DFT results

formula & space group & system & theory & remark & overall energy of reaction per atom etched [eV] \\
\hline
GaF$_3$(01-12) (6-fold coordinated site) & - & reaction Ga* + 3 F* + SiBr4(g) → Ga vacancy + GaF2Br(g) + SiFBr3(g) at a top Ga atom (originally bonded to 6 F), 2.01 nm² cell & HSE06-D3(BJ)//r2SCAN+rVV10 & r2SCAN+rVV10 missed its lab check on which materials etch & 3.07 \\
LaCl$_3$ (bulk) & P63/m & etch reaction LaCl3(s) + 3 CH3OH(g) → La(OCH3)3(g) + 3 HCl(g) & HSE06-D3(BJ)//r2SCAN+rVV10 & only r2SCAN+rVV10 has a lab check's verdict & 5.56 \\
surface-chlorinated monoclinic HfO$_2$(-111) (Cl coverage: 9.2 atoms/nm²) & - & reaction Hf* + 4 Cl* + 3 Htfac(g) → Hf vacancy + HfCl(tfac)3(g) + 3 HCl(g) (tfac = trifluoroacetylacetonate) at a top Hf atom (originally bonded to 4 O and 3 Cl), 1.31 nm² cell & HSE06-D3(BJ)//r2SCAN+rVV10 & r2SCAN+rVV10 missed its lab check on which materials etch; includes the strain of a crowded layer; may include a rearrangement of the surface & 1.15 \\
CuCl$_2$ (001) surface & - & reaction Cu* + 2 Cl* + 2 iPrOH(g) → Cu vacancy + Cu(OiPr)2(g) + 2 HCl(g) at a top Cu atom (originally bonded to 4 Cl), 1.67 nm² cell & r2SCAN+rVV10 & this method missed its lab check on which materials etch; a lower magnetic state may exist & 4.81 \\
unpassivated MgO(100) surface & - & reaction Mg* + 2 HCl(g) + CH3CN(g) → Mg vacancy holding 2 H + MgCl2(CH3CN)(g) at a top Mg atom (originally bonded to 5 O), 1.41 nm² cell & HSE06-D3(BJ)//r2SCAN+rVV10 & not checked against measurements & 0.18 \\
InF$_3$ (bulk) & R-3c & etch reaction InF3(s) + 2 Htfac(g) → InF(tfac)2(g) + 2 HF(g) (tfac = trifluoroacetylacetonate) & r2SCAN+rVV10 & - & 2.35 \\
MgCl$_2$ (10-14) surface & - & reaction Mg* + 2 Cl* + 2 Hacnac(g) → Mg vacancy + Mg(acnac)2(g) + 2 HCl(g) (acnac = 4-iminopent-2-en-2-olate) at a top Mg atom (originally bonded to 5 Cl), 1.56 nm² cell & r2SCAN+rVV10 & this method missed its lab check on which materials etch & 2.84 \\
CoCl$_2$ (10-14) surface & - & reaction Co* + 2 Cl* + N2H4(g) → Co vacancy + CoCl2(N2H4)(g) at a top Co atom (originally bonded to 5 Cl), 1.49 nm² cell & RPBE//r2SCAN+rVV10 & not checked against measurements & -0.04 \\
HfF$_4$ (100) with one HfF$_4$ unit added & - & reaction Hf* + 4 F* + 2 CO(g) → HfF4(CO)2(g) at the added Hf atom (originally bonded to 6 F), 1.52 nm² cell & HSE06-D3(BJ)//r2SCAN+rVV10 & not checked against measurements & 1.14 \\
MgF$_2$ (110) surface & - & reaction Mg* + 2 F* + H2O(g) → Mg vacancy + MgF(OH)(g) + HF(g) at a top Mg atom (originally bonded to 5 F), 1.58 nm² cell & rev-vdW-DF2//r2SCAN+rVV10 & r2SCAN+rVV10 missed its lab check on which materials etch & 6.09 \\
ZrF$_4$ (bulk) & C2/c & etch reaction ZrF4(s) + iPrOH(g) → ZrF3(OiPr)(g) + HF(g) & RPBE//r2SCAN+rVV10 & only r2SCAN+rVV10 has a lab check's verdict & 0.79 \\
LaF$_3$ (0001) surface & - & reaction La* + 3 F* + 2 Hacnac(g) → La vacancy + LaF(acnac)2(g) + 2 HF(g) (acnac = 4-iminopent-2-en-2-olate) at a top La atom (originally bonded to 9 F), 1.33 nm² cell & ωB97M-V//r2SCAN+rVV10 & r2SCAN+rVV10 missed its lab check on which materials etch & 6.50 \\
β-Ga$_2$O$_3$ (010), clean surface & - & reaction Ga* + 3 HCl(g) + CH3CN(g) → Ga vacancy holding 3 H + GaCl3(CH3CN)(g) at a top Ga atom (originally bonded to 3 O), 1.37 nm² cell & HSE06-D3(BJ)//r2SCAN+rVV10 & not checked against measurements; the surface is metastable, as it has a lower form & -4.92 \\
fluorinated (110)-oriented rutile SnO$_2$ with a surface fluorine concentration of 9.3 atoms nm⁻² & - & reaction Sn* + 4 F* + CH3CN(g) → Sn vacancy + SnF4(CH3CN)(g) at a top Sn atom (originally bonded to 5 O and 1 F), 1.29 nm² cell & r2SCAN+rVV10 & not checked against measurements; sensitive to the slab's thickness & 5.08 \\
amorphous SiO$_2$ with 1.4 free OH groups per square nanometre & - & reaction Si* + 4 CH3SH(g) → Si vacancy holding 4 H + Si(SCH3)4(g) at a top Si atom (originally bonded to 4 O), 1.45 nm² cell & rev-vdW-DF2//r2SCAN+rVV10 & r2SCAN+rVV10 missed its lab check on which materials etch; a state may be metastable; another Si also takes a fifth neighbour, which the equation doesn't show; one patch of a glass that a learned potential made; the site is in a strained three-membered ring; the surface is metastable, as it has a lower form & -0.82 \\
Fe(110) with one atom added on the surface & - & reaction Fe* + 2 Hhfac(g) → Fe(hfac)2(g) + H2(g) at the added Fe atom (originally bonded to 4 Fe), 1.44 nm² cell & rev-vdW-DF2//r2SCAN+rVV10 & not checked against measurements & -0.62 \\
α-AlF$_3$(01-12), six-coordinated site & - & reaction Al* + 3 F* + 3 Hhfac(g) → Al vacancy + Al(hfac)3(g) + 3 HF(g) at a top Al atom (originally bonded to 6 F), 1.92 nm² cell & rev-vdW-DF2//r2SCAN+rVV10 & r2SCAN+rVV10 missed its lab check on which materials etch & 3.59 \\
ScF3(100) at its fivefold site & - & reaction Sc* + 3 F* + iPrOH(g) → Sc vacancy + ScF2(OiPr)(g) + HF(g) at a top Sc atom (originally bonded to 5 F), 1.62 nm² cell & rev-vdW-DF2//r2SCAN+rVV10 & r2SCAN+rVV10 missed its lab check on which materials etch; includes a rearrangement of the surface; the vacancy's form may be peculiar to r2SCAN+rVV10 & 5.51 \\
fluorine-terminated m-HfO$_2$(-111) with a F surface density of 18.3 nm⁻² & - & reaction Hf* + 4 F* + 2 SiCl4(g) → Hf vacancy + HfF2Cl2(g) + 2 SiFCl3(g) at a top Hf atom (originally bonded to 6 F; already out on the surface, 6.3 Å from its lattice site), in a rebuilt form of the surface, 1.31 nm² cell & HSE06-D3(BJ)//r2SCAN+rVV10 & r2SCAN+rVV10 missed its lab check on which materials etch; the surface has many rebuilt forms, and lower ones may exist; the surface is metastable, as it has a lower form & 1.84 \\
β-PbF2(111) & - & reaction Pb* + 2 F* + H(Me2amd)(g) → Pb vacancy + PbF(Me2amd)(g) + HF(g) (Me2amd = N,N'-dimethylacetamidinate) at a top Pb atom (originally bonded to 7 F), 1.35 nm² cell & HSE06-D3(BJ)//r2SCAN+rVV10 & r2SCAN+rVV10 missed its lab check on which materials etch; may include a rearrangement of the surface; the vacancy's form may be peculiar to r2SCAN+rVV10 & 3.22 \\
solid Ni & Fm-3m & etch reaction Ni(s) + 2 HCOOH(g) → Ni(HCOO)2(g) + H2(g) & r2SCAN+rVV10 & another spin state is close in energy & 1.43 \\
FeCl$_2$ (10-14) surface & - & reaction Fe* + 2 Cl* + 2 CH3CN(g) → Fe vacancy + FeCl2(CH3CN)2(g) at a top Fe atom (originally bonded to 5 Cl), 1.50 nm² cell & r2SCAN+rVV10 & not checked against measurements; includes a rearrangement of the surface; the vacancy's form may be peculiar to r2SCAN+rVV10 & 0.46 \\
bare bixbyite Y2O3(111) & - & reaction Y* + 3 HCl(g) + N2H4(g) → Y vacancy holding 3 H + YCl3(N2H4)(g) at a top Y atom (originally bonded to 5 O), 1.94 nm² cell & rev-vdW-DF2//r2SCAN+rVV10 & not checked against measurements & -1.56 \\
amorphous HfF4 & - & reaction Hf* + 4 F* + 4 C2H6(g) → Hf vacancy + Hf(C2H5)4(g) + 4 HF(g) at a top Hf atom (originally bonded to 6 F), 1.39 nm² cell & ωB97M-V//r2SCAN+rVV10 & r2SCAN+rVV10 missed its lab check on which materials etch; one site of one small amorphous model & 13.00 \\
a-HfOF$_2$ & - & reaction Hf* + 4 F* + Hacac(g) → Hf vacancy + HfF3(acac)(g) + HF(g) at a top Hf atom (originally bonded to 6 F), 1.39 nm² cell & HSE06-D3(BJ)//r2SCAN+rVV10 & r2SCAN+rVV10 missed its lab check on which materials etch; one site of one small amorphous model & 2.25 \\
SnF4(001) & - & reaction Sn* + 4 F* + 3 H2(g) → Sn vacancy + SnH3F(g) + 3 HF(g) at a top Sn atom (originally bonded to 6 F), 1.65 nm² cell & r2SCAN+rVV10 & this method missed its lab check on which materials etch & 5.66 \\
BaF2(111) & - & reaction Ba* + 2 F* + 2 pyridine(g) → Ba vacancy + BaF2(py)2(g) (py = pyridine) at a top Ba atom (originally bonded to 7 F), 1.48 nm² cell & ωB97M-V//r2SCAN+rVV10 & not checked against measurements & 4.70 \\
fluorinated α-Al$_2$O$_3$(0001) with 10.2×10¹⁴ F/cm² & - & reaction Al* + 3 F* + iPrOH(g) → Al vacancy + AlF2(OiPr)(g) + HF(g) at a top Al atom (originally bonded to 3 F and 3 O), in a rebuilt form of the surface, 1.37 nm² cell & ωB97M-V//r2SCAN+rVV10 & r2SCAN+rVV10 missed its lab check on which materials etch; the surface has many rebuilt forms, and lower ones may exist & 5.10 \\
solid Co & P63/mmc & etch reaction Co(s) + 2 HCOOH(g) → Co(HCOO)2(g) + H2(g) & r2SCAN+rVV10 & - & 1.28 \\
CdF$_2$ (bulk) & Fm-3m & etch reaction CdF2(s) + 2 HCOOH(g) → Cd(HCOO)2(g) + 2 HF(g) & ωB97M-V//r2SCAN+rVV10 & only r2SCAN+rVV10 has a lab check's verdict & 2.37 \\
bulk PdCl2 & Pnnm & etch reaction PdCl2(s) + 2 Hhfac(g) → Pd(hfac)2(g) + 2 HCl(g) & r2SCAN+rVV10 & - & 1.34 \\
ZnF$_2$ (110) surface & - & reaction Zn* + 2 F* + CH3CN(g) → Zn vacancy + ZnF2(CH3CN)(g) at a top Zn atom (originally bonded to 5 F), 1.65 nm² cell & rev-vdW-DF2//r2SCAN+rVV10 & not checked against measurements & 2.54 \\